Computed values

crystal & theory & remark & total-energy difference, adatom at the base of the step minus adatom on the terrace [eV] \\
\hline
a single Hf adatom at a B step (with a triangular microfacet) of Ag(111) & r²SCAN+rVV10 & the adatom is metastable, as it's lower once it enters or rearranges the surface & -1.023 \\